DFT results

HSE06 on r2SCAN geometries run on amorphous In-Ga-Zn oxide (In:Ga:Zn = 2:1:2), O atom (bonded to 1 In and 2 Zn at 1.94 to 2.08 Å), defect-free, quenched sample 7 (remark: such values missed their lab check; a learned potential made the glass) finished: ¹⁷O C_Q = -3.15 MHz